DFT (r2SCAN) run on Sr3Ir2Sn4 [C2/m] finished: elastic constant C11 = 71.6 GPa, elastic constant C12 = 51.3 GPa, elastic constant C13 = 26.7 GPa, elastic constant C22 = 112 GPa, elastic constant C23 = 27.1 GPa, elastic constant C33 = 120 GPa
hybrid DFT (HSE06) run on C2H5AgN2O5 [No. 14] finished: calculated band-gap energy = 4.13 eV
r2SCAN shifted to the HSE06 gap run on 2-MnP4 finished: n(0) = 3.68, optical permittivity ε_opt = 13.6, n(589 nm) = 4.29, long-wavelength refractive-index anisotropy = 0.118, birefringence (λ = 589 nm) = 0.462, E_onset (direct absorption, α = 1/μm) = 1.77 eV
DFT (r2SCAN) run on ScMgPdPt [No. 99] finished: mean Bader basin volume V_Bader of Sc = 10.1 Å3, mean Bader basin volume V_Bader of Mg = 5.6 Å3, mean Bader basin volume V_Bader of Pd = 24.9 Å3, mean Bader basin volume V_Bader of Pt = 26.6 Å3
DFT (r2SCAN) run on Ba2SnAsP [No. 11] finished: r2SCAN Eg w/o SOC = 0.20 eV
r2SCAN+rVV10 run on C8H14N4S [No. 2] finished: effective mass of holes at 15° to the a-axis = 2.7 m_0, effective mass of holes at 2° to the b-axis = 14 m_0
DFT (r2SCAN) run on YScGa [No. 189] (remark: metallic, and in good metals electrons carry most of the heat) finished: bulk modulus divided by modulus of rigidity = 1.58, longitudinal speed of sound = 5.18 km s⁻¹, transverse sound velocity = 3.03 km s⁻¹, mean acoustic wave velocity = 3.36 km s⁻¹, Debye temperature (ΘD) = 347 K, κph,min = 0.75 W/m-K
DFT (r2SCAN) run on La2NiSi3 [No. 69] finished: imaginary dielectric function ε2 (interband only) at 0.5 eV = 30, imaginary dielectric function ε2 (interband only) at 0.75 eV = 21, imaginary dielectric function ε2 (interband only) at 1 eV = 16, imaginary dielectric function ε2 (interband only) at 1.25 eV = 15, imaginary dielectric function ε2 (interband only) at 1.5 eV = 22, imaginary dielectric function ε2 (interband only) at 2 eV = 18
DFT (r2SCAN) run on SrLaNi2P2 [No. 164] finished: La 5d orbital occupancy per atom = 2.2, La 4f orbital occupancy per atom = 0.2, centre of gravity of the occupied La 4f states with respect to the Fermi energy = -1.81 eV, Ni 3d orbital occupancy per atom = 8.9, centre of gravity of the occupied Ni 3d states with respect to the Fermi energy = -1.70 eV, P 3p orbital occupancy per atom = 4.2
DFT (r2SCAN) run on Nb5VRh2 [No. 115] finished: plasma energy = 3.54 eV, rms Fermi velocity ⟨v_F²⟩^(1/2) = 3.78 ×10⁵ m/s, ρλ = 15.8 ×10⁻¹⁶ Ω m², lowest Drude plasma frequency = 3.34 eV, maximum plasma frequency = 3.64 eV, ρλ along the most favorable axis = 15.4 ×10⁻¹⁶ Ω m²
DFT (r2SCAN) run on UCuPO [No. 129] finished: average electron effective mass = 1.40 m_0
DFT (r2SCAN) run on MoMnFe2 [No. 216] finished: plasma energy = 4.71 eV, rms Fermi velocity ⟨v_F²⟩^(1/2) = 3.81 ×10⁵ m/s, ρλ = 9.90 ×10⁻¹⁶ Ω m², transport spin polarization Pt = -5 %
DFT (r2SCAN) run on Ni2SeS [No. 35] finished: perceptual lightness L* = 74, CIELAB a* = 5, b* = 2, CIELAB chroma C* = 5
r2SCAN+U shifted to the HSE06 gap run on Ag2MgMnCl6 [No. 146] finished: E_onset (direct absorption, α = 1/μm) = 4.93 eV, calculated excess of the optical onset over the energy gap = 0.54 eV, E_onset (direct absorption, α = 10/μm) = 5.39 eV, direct absorption coefficient at 589 nm = 0.00 per μm, limiting efficiency of a 0.5-micrometre-thick solar cell based on the direct absorption spectrum = 0.0 %
r2SCAN+rVV10 run on K2PdCl4 [No. 123] finished: average Bader charge of K = 0.86 e, average Bader charge of Pd = 0.63 e, average Bader charge of Cl = -0.59 e
DFT (r2SCAN) run on Pd7SnSb2As2 [No. 139] finished: Fermi-level DOS projected onto As 4p orbitals (per eV per As atom) = 0.38
DFT (r2SCAN) run on BaRh2Zn [No. 160] finished: intensity reflection coefficient at 450 nm = 45 %, intensity reflection coefficient at 550 nm = 50 %, intensity reflection coefficient at 633 nm = 52 %, intensity reflection coefficient at 650 nm = 53 %
DFT (r2SCAN) run on Sc2Co2Sn [No. 65] finished: electronic density of states N(EF) with SO coupling = 0.43 per eV per atom
DFT (r2SCAN) run on CaMn3Ge2 [No. 194] finished: K0 = 59 GPa
DFT (r2SCAN) run on Au2PdAl [Cmcm] finished: imaginary dielectric function ε2 (interband only) at 0.5 eV = 72, imaginary dielectric function ε2 (interband only) at 0.75 eV = 44, imaginary dielectric function ε2 (interband only) at 1 eV = 34, imaginary dielectric function ε2 (interband only) at 1.25 eV = 24, imaginary dielectric function ε2 (interband only) at 1.5 eV = 22, imaginary dielectric function ε2 (interband only) at 2 eV = 16
DFT (r2SCAN) run on Sr2Ni3 [No. 64] finished: shear modulus of elasticity = 26.4 GPa, modulus of elasticity = 69.1 GPa, Poisson's ratio σ = 0.31, density = 5.82 g/cm3, bulk modulus = 59.5 GPa, universal anisotropy factor AU = 0.33
r2SCAN+rVV10 run on La2YSb3 [No. 12] finished: average volume per atom = 33.0 Å^3/atom
DFT (r2SCAN) run on Ag4In2Al [No. 8] (remark: metallic, and in good metals electrons carry most of the heat) finished: bulk modulus divided by modulus of rigidity = 5.36, longitudinal speed of sound = 3.40 km s⁻¹, transverse sound velocity = 1.31 km s⁻¹, mean acoustic wave velocity = 1.49 km s⁻¹, Debye temperature (ΘD) = 167 K, κph,min = 0.47 W/m-K
hybrid DFT (HSE06) run on RbFeRuCl6 [No. 5] finished: calculated Eg (direct) = 1.05 eV
DFT (r2SCAN) run on Cs3RbTl2F9 [P-3m1] finished: nearest-neighbour bond length d(Tl–F) = 2.20 Å, nearest-neighbour bond length d(Rb–F) = 2.63 Å, nearest-neighbour bond length d(Cs–F) = 3.30 Å
DFT (r2SCAN) run on La2Be2O5 [C2/c] finished: lanthanum electric field gradient (Vzz) = 17.0 ×10²¹ V/m², electric field gradient asymmetry η at the lanthanum nucleus = 0.69, magnitude of the La quadrupole coupling constant = 84.7 MHz, La NQR frequency ν_NQR (highest line) = 17.2 MHz, beryllium electric field gradient (Vzz) = -0.30 ×10²¹ V/m², electric field gradient asymmetry η at the beryllium nucleus = 0.34
DFT (r2SCAN) run on Y2Rh3Al [No. 166] finished: plasma energy = 4.00 eV, rms Fermi velocity ⟨v_F²⟩^(1/2) = 5.11 ×10⁵ m/s, ρλ = 16.6 ×10⁻¹⁶ Ω m², lowest Drude plasma frequency = 3.33 eV, maximum plasma frequency = 5.08 eV, ρλ along the most favorable axis = 11.3 ×10⁻¹⁶ Ω m²
DFT (r2SCAN) run on La2Al3Si [No. 25] finished: formation energy = -0.64 eV atom⁻¹
DFT (r2SCAN) run on Ba3InPu2O9 [No. 164] finished: electronic density of states N(EF) with SO coupling = 0.25 per eV per atom
r2SCAN+rVV10 run on AgMg2GaSe4 [No. 121] finished: dE_g/dP = 64.5 meV/GPa, calculated slope of Eg versus the natural logarithm of volume = -3.54 eV, calculated volume deformation potential of the minimum direct band gap = -3.54 eV, bulk modulus = 54.9 GPa
DFT (r2SCAN) run on NaAmNb4O12 [No. 139] finished: sodium electric field gradient (Vzz) = 0.052 ×10²¹ V/m², electric field gradient asymmetry η at the sodium nucleus = 0.00, magnitude of the Na quadrupole coupling constant = 0.130 MHz, Na NQR frequency ν_NQR (highest line) = 0.065 MHz, niobium electric field gradient (Vzz) = 4.06 ×10²¹ V/m², electric field gradient asymmetry η at the niobium nucleus = 0.70
r2SCAN+rVV10 shifted to the HSE06 gap run on RbTlMgBr6 [P312] finished: n(0) = 1.89, optical permittivity ε_opt = 3.58, n(589 nm) = 2.00, long-wavelength refractive-index anisotropy = 0.064, birefringence (λ = 589 nm) = 0.110, E_onset (direct absorption, α = 1/μm) = 2.75 eV